Experiment gives Ta2Si (I4/mcm) a formation enthalpy of -30 kcal/mol, or -0.434 eV/atom (298 K). According to the RPA on formation and cohesion (on r2SCAN's orbitals), Ta2Si (space group I4/mcm) has an energy of formation from the elements within the RPA of -0.55 eV/atom and an E_coh (RPA) of 7.42 eV/atom.

In experiments on CrB (Cmcm), the formation enthalpy is -75.3 kJ/mol (298.15 K). According to the RPA on formation and cohesion (on r2SCAN's orbitals), CrB (space group Cmcm) has an energy of formation from the elements within the RPA of -0.48 eV/atom and an E_coh (RPA) of 5.09 eV/atom.

At the the RPA on formation and cohesion (on r2SCAN's orbitals) level, orthorhombic Ta₂ZrN₄ (space group #63) (remark: from hcp Zr) shows an energy of formation from the elements within the RPA of -1.30 eV/atom.

Experiment gives NiSb (P63/mmc) a formation enthalpy of -65.3 kJ/mol. At the the RPA on formation and cohesion (on r2SCAN's orbitals) level, hexagonal NiSb shows an energy of formation from the elements within the RPA of -0.29 eV/atom and an E_coh (RPA) of 3.79 eV/atom.

At the the RPA on formation and cohesion (on r2SCAN's orbitals) level, HfCr2 (space group Fd-3m) shows an energy of formation from the elements within the RPA of 0.01 eV/atom and an E_coh (RPA) of 4.52 eV/atom.

According to the RPA on formation and cohesion (on r2SCAN's orbitals), orthorhombic Ag₂Sr (space group #74) has an energy of formation from the elements within the RPA of -0.25 eV/atom and an E_coh (RPA) of 2.59 eV/atom.

According to the RPA on formation and cohesion (on r2SCAN's orbitals), Th4GeAs3 (space group Pm-3m) has an energy of formation from the elements within the RPA of -1.25 eV/atom.

At the the RPA on formation and cohesion (on r2SCAN's orbitals) level, rhombohedral Ti₅CN₄ (space group #166) (remark: from hcp Ti) shows an energy of formation from the elements within the RPA of -1.61 eV/atom.

According to the RPA on formation and cohesion (on r2SCAN's orbitals), hexagonal Cr₃Ta₂Si (space group #194) has an energy of formation from the elements within the RPA of -0.38 eV/atom and an E_coh (RPA) of 5.63 eV/atom.

When LaSi2 (I41/amd) is measured, the formation enthalpy is -183 kJ/mol (298 K). According to the RPA on formation and cohesion (on r2SCAN's orbitals), alpha-ThSi2-type LaSi₂ has an energy of formation from the elements within the RPA of -0.61 eV/atom.

Experiment gives Hf2Si (I4/mcm) a formation enthalpy of -190 kJ/mol (298 K). According to the RPA on formation and cohesion (on r2SCAN's orbitals), tetragonal Hf₂Si (space group #140) has an energy of formation from the elements within the RPA of -0.71 eV/atom and an E_coh (RPA) of 6.42 eV/atom.

Experiment gives TiN (Fm-3m) a formation enthalpy of -337.86 kJ/mol, or -1.7508 eV/atom (298 K). According to the RPA on formation and cohesion (on r2SCAN's orbitals), rock salt TiN (remark: from hcp Ti) has an energy of formation from the elements within the RPA of -1.76 eV/atom.

At the the RPA on formation and cohesion (on r2SCAN's orbitals) level, B2 CoFe (remark: from ferromagnetic hcp Co) shows an energy of formation from the elements within the RPA of -0.11 eV/atom.

At the the RPA on formation and cohesion (on r2SCAN's orbitals) level, orthorhombic Nb₂HfC₂ (space group #71) shows an energy of formation from the elements within the RPA of -0.73 eV/atom and an E_coh (RPA) of 7.62 eV/atom.